DFT results

OH/H-terminated Si(100)-(2×1) (one of each per dimer, all OH on the same side of the dimer row), inhibitor layer of butanethiol (bound by BuSH + OH* → C4H9S* + H2O), supercell area of 1.18 nm²
functional: HSE06-D3(BJ)//r²SCAN+rVV10
remark: r2SCAN+rVV10 missed its lab check on layers' densities and losses; this layer may not form
saturation coverage (until sites run out or further molecules gain over 0.5 eV less than the first): 3.4 molecules per nm²

amorphous Si3N4 with 4.3 NH2 and 4.3 NH per 100 Å² of surface, inhibitor layer of pivalic acid (bound by tBuCOOH + NH2* → C5H9O2* + NH3), supercell area of 1.16 nm²
functional: optB88-vdW//r²SCAN+rVV10
remark: r2SCAN+rVV10 missed its lab check on layers' densities and losses; one patch of a glass that a learned potential made; the slab has a lower form
saturation coverage (until sites run out or further molecules gain over 0.6 eV less than the first): 3.4 molecules per nm²

methylated amorphous SiO2 as a model for SiOCH, with 2.8 Si–CH3 nm⁻² and 1.4 OH nm⁻², inhibitor layer of (dimethylamino)trimethylsilane (bound by SiMe3(NMe2) + H* → SiC3H9* + C2H7N), supercell area of 1.45 nm²
functional: rev-vdW-DF2//r²SCAN+rVV10
remark: r2SCAN+rVV10 missed its lab check on layers' densities and losses; another form might fill its gaps; one patch of a glass that a learned potential made; the slab may have a lower form
saturation coverage (until sites run out or further molecules gain over 0.5 eV less than the first): 0.7 molecules per nm²

clean Cu(111) surface, inhibitor layer of trimethoxy(phenyl)silane (bound by SiPh(OMe)3 → SiC9H13O3* + ½ H2), supercell area of 1.48 nm²
functional: RPBE//r²SCAN+rVV10
remark: r2SCAN+rVV10 missed its lab check on layers' densities and losses; the full layer is unfavourable at 200 °C and 100 Pa; this layer may not form
saturation coverage (until sites run out or further molecules gain over 0.5 eV less than the first): 2.7 molecules per nm²

amorphous Ta2O5 with 4.7×10¹⁴ OH/cm², inhibitor layer of pyridine (bound by pyridine → pyridine*), supercell area of 1.27 nm²
functional: ωB97M-V//r²SCAN+rVV10
remark: r2SCAN+rVV10 missed its lab check on layers' densities and losses; one more molecule would fit; one patch of a glass that a learned potential made; the slab has a lower form
saturation coverage (until sites run out or further molecules gain over 0.5 eV less than the first): 1.6 molecules per nm²

clean Mo(110) surface, inhibitor layer of benzoic acid (bound by PhCOOH → C7H5O2* + ½ H2), supercell area of 1.54 nm²
functional: r²SCAN+rVV10
remark: this method missed its lab check on layers' densities and losses
saturation coverage (until sites run out or further molecules gain over 2.0 eV less than the first): 2.0 molecules per nm²

amorphous HfO2 with 6.7×10¹⁴ OH/cm², inhibitor layer of butyltrihydroxysilane (bound by Si(nBu)(OH)3 + OH* → SiC4H11O3* + H2O), supercell area of 1.19 nm²
functional: HSE06-D3(BJ)//r²SCAN+rVV10
remark: r2SCAN+rVV10 missed its lab check on layers' densities and losses; one patch of a glass that a learned potential made; sensitive to the site; some protons have moved
saturation coverage (until sites run out or further molecules gain over 1.3 eV less than the first): 4.2 molecules per nm²

OH-terminated a-MoO3 (4.1 OH/nm²) as a model for molybdenum native oxide, inhibitor layer of acetic acid (bound by AcOH + OH* → C2H3O2* + H2O), supercell area of 1.46 nm²
functional: HSE06-D3(BJ)//r²SCAN+rVV10
remark: r2SCAN+rVV10 missed its lab check on layers' densities and losses; one patch of a glass that a learned potential made; the full layer is unfavourable at 200 °C and 100 Pa
saturation coverage (until sites run out or further molecules gain over 0.6 eV less than the first): 3.4 molecules per nm²

clean W(110) surface, inhibitor layer of trimethylamine (bound by NMe3 → C3H8N* + ½ H2), supercell area of 1.48 nm²
functional: RPBE//r²SCAN+rVV10
remark: r2SCAN+rVV10 missed its lab check on layers' densities and losses; its electronic state is in doubt
saturation coverage (until sites run out or further molecules gain over 1.2 eV less than the first): 2.7 molecules per nm²

amorphous Al2O3 with 7.2×10¹⁴ OH/cm², inhibitor layer of acetylacetone (enol) (bound by Hacac + OH* → C5H7O2* + H2O), supercell area of 1.11 nm²
functional: r²SCAN+rVV10
remark: this method missed its lab check on layers' densities and losses; one patch of a glass that a learned potential made; the slab has a lower form
saturation coverage (until sites run out or further molecules gain over 0.8 eV less than the first): 3.6 molecules per nm²

clean Pt(111) surface, inhibitor layer of (dimethylamino)trimethylsilane (bound by SiMe3(NMe2) → SiC5H14N* + ½ H2), supercell area of 1.67 nm²
functional: rev-vdW-DF2//r²SCAN+rVV10
remark: r2SCAN+rVV10 missed its lab check on layers' densities and losses
saturation coverage (until sites run out or further molecules gain over 0.8 eV less than the first): 1.8 molecules per nm²

clean Ru(0001) surface, inhibitor layer of diethyl sulfide (bound by Et2S → C2H5S* + C2H5*), supercell area of 1.57 nm²
functional: RPBE//r²SCAN+rVV10
remark: r2SCAN+rVV10 missed its lab check on layers' densities and losses; this form may be reached only by further steps
saturation coverage (until sites run out or further molecules gain over 1.7 eV less than the first): 2.5 molecules per nm²

Cu2O(100) with 5.6×10¹⁴ cm⁻² bridging OH (copper native oxide model), inhibitor layer of butanal (bound by butanal → C4H8O*), supercell area of 1.43 nm²
functional: rev-vdW-DF2//r²SCAN+rVV10
remark: r2SCAN+rVV10 missed its lab check on layers' densities and losses; sensitive to the site; this layer may not form
saturation coverage (until sites run out or further molecules gain over 0.5 eV less than the first): 5.6 molecules per nm²

hydroxylated wz-ZnO(0001) slab with a bridging OH surface density of 5.6 nm⁻², inhibitor layer of aniline (bound by aniline + OH* → C6H6N* + H2O), supercell area of 1.44 nm²
functional: rev-vdW-DF2//r²SCAN+rVV10
remark: r2SCAN+rVV10 missed its lab check on layers' densities and losses; the full layer is unfavourable at 200 °C and 100 Pa
saturation coverage (until sites run out or further molecules gain over 0.8 eV less than the first): 4.9 molecules per nm²

non-crystalline RuO2 skin on Ru(0001) carrying 3.8 OH groups per nm² (native oxide of ruthenium, modelled), inhibitor layer of (dimethylamino)trimethylsilane (bound by SiMe3(NMe2) + H* → SiC3H9* + C2H7N), supercell area of 1.57 nm²
functional: rev-vdW-DF2//r²SCAN+rVV10
remark: r2SCAN+rVV10 missed its lab check on layers' densities and losses; its electronic state is in doubt; one patch of a glass that a learned potential made
saturation coverage (until sites run out or further molecules gain over 0.7 eV less than the first): 2.5 molecules per nm²

TiN(100) (clean surface), inhibitor layer of butanoic acid (bound by nPrCOOH → C4H7O2* + ½ H2), supercell area of 1.78 nm²
functional: r²SCAN+rVV10
remark: this method missed its lab check on layers' densities and losses; its electronic state is in doubt
saturation coverage (until sites run out or further molecules gain over 1.6 eV less than the first): 5.6 molecules per nm²